Compound, Functional, Remark, Reaction energy with each species adsorbed separately [eV]
the reaction N2H4* + Cl* → NH2NH* + HCl* on Ir(111), RPBE//rev-vdW-DF2, not checked against measurements, 0.72